First-principles data

Crystal	Space group	System	Functional	Remark	Solute–vacancy binding energy (positive = attractive) [eV]
Mo₃Al	Pm3̄n, no. 223	zinc diffusion by exchange with a vacancy, on Mo's site, paired with a vacancy of Mo	PBEsol on r2SCAN geometries	not checked against measurements	0.89
NbSi₂ (niobium disilicide)	P6₂22, no. 180	ruthenium diffusion by exchange with a vacancy, on Nb's site, paired with a vacancy of Nb	RPBE on r2SCAN geometries	not checked against measurements	0.33
W₂C (ditungsten carbide)	P3̄1m, no. 162	tantalum diffusion by exchange with a vacancy, on W's site, paired with a vacancy of W	DFT-r2SCAN	not checked against measurements	0.05
VN	P-6m2	Be migration by the vacancy mechanism, on N's site, paired with a vacancy of N	optB86b-vdW on r2SCAN geometries	not checked against measurements; a structure wasn't relaxed in its final electronic state	1.07
NiSi₂ (nickel disilicide)	Fm3̄m, no. 225	rhodium diffusion by exchange with a vacancy, on Ni's site, paired with a vacancy of Ni	DFT-r2SCAN	not checked against measurements	0.01
CoSi2	Fm-3m	In migration by the vacancy mechanism, on Si's site, paired with a vacancy of Si	RPBE on r2SCAN geometries	not checked against measurements; may not be converged with the cell's size; the host rearranges differently round the pair and the lone vacancy	0.56
MoSi₂ (molybdenum disilicide)	I4/mmm, no. 139	antimony diffusion by exchange with a vacancy, on Si's site, paired with a vacancy of Si	PBEsol on r2SCAN geometries	not checked against measurements; may not be converged with the cell's size	0.91
NbB₂ (niobium diboride)	P6/mmm, no. 191	tin diffusion by exchange with a vacancy, on Nb's site, paired with a vacancy of Nb	RPBE on r2SCAN geometries	not checked against measurements	0.39